| formula | space group | case | functional | remark | result |
|---|---|---|---|---|---|
| Nb<sub>2</sub>Ba<sub>2</sub>O<sub>7</sub> (110) | C2/m | t<sub>film</sub> = 12.4 Å | HISS+SOC | - | calculated minimum direct energy gap 6.286 eV |
| PtN<sub>2</sub> | Pa-3 | point defect Au<sub>Pt</sub>, on 1 of 8 sublattice sites | HSE06 | - | calculated largest gap near E<sub>F</sub> 1.191 eV; calculated energy gap between occupied and unoccupied states 0.000 eV |
| ZnScY<sub>2</sub> (110) | P4mm | t<sub>film</sub> = 12.1 Å | r2SCAN | - | surface energy σ 1.1 J/m2 |
| AgPdSr<sub>2</sub> | P4/mmm | - | PBEsol | - | ΔE<sub>f</sub> -0.4 eV per atom |
| ordered In<sub>0.25</sub>Al<sub>0.75</sub>As<sub>0.5</sub>Sb<sub>0.5</sub> | Cmm2 | point defect Si<sub>As</sub>, 25% Si-doped | HSE06 | - | calculated largest gap near E<sub>F</sub> 0.935 eV; calculated energy gap between occupied and unoccupied states 0.000 eV |
| ordered Hf<sub>0.4</sub>Zr<sub>0.6</sub>Se<sub>0.8</sub>Te<sub>1.2</sub> | Cm | - | r2SCAN | doubtful: it includes the strain energy of another functional's geometry | ΔE<sub>f</sub> -1.2 eV per atom |
| Al<sub>4</sub>NiSc<sub>2</sub>Ge<sub>2</sub> | I4/mmm | - | PBEsol | - | C33 219.6 GPa; C44 51.27 GPa; ν<sub>H</sub> 0.251; polycrystalline longitudinal elastic wave velocity v<sub>l</sub> 6.441 km s⁻¹; isotropic aggregate V<sub>S</sub> 3.715 km s⁻¹; Debye temperature Θ<sub>D</sub> from the average sound velocity 480.9 K |
| YLuNBi | P4/nmm | - | PBEsol | - | DOS within ~0.4 eV of E<sub>F</sub> 0.132 states/eV per atom; ΔH<sub>mix</sub> relative to Y<sub>2</sub>NBi (P4/nmm) and Lu<sub>2</sub>NBi (P4/nmm) 31.60 meV atom⁻¹ |